RPBE//r2SCAN+rVV10 run on clean (0001) surface of ruthenium, reaction Ru(chd)(CO)3 → C9H7O3Ru* + H* (by C-H scission; Ru(chd)(CO)3 = tricarbonyl(1,3-cyclohexadiene)ruthenium), 1.01 nm² supercell (remark: r2SCAN+rVV10 missed its lab check on barriers; a lower path may exist) finished: activation barrier (from the adsorbed state) = 1.18 eV, transition-state energy (relative to the separated reactants) = 0.14 eV
RPBE ΔSCF on r2SCAN+rVV10 geometries run on pristine iridium (111) substrate, S atom (bonded to 3 Ir of the surface) of reacted H2S (split into S (on Ir) and 2 × H (on Ir)), surface coverage 0.98 nm⁻² (remark: not checked against measurements; other products may be lower) finished: core-level S 2p3/2 binding-energy shift (relative to S bonded to 2 H in gaseous H2S, after adding the adsorbate-free surface's work function) = -2.68 eV